Formula; Space group; Method; Volume per atom [A^3/atom]
Al2Te3; I4_1md; DFT (LDA); 34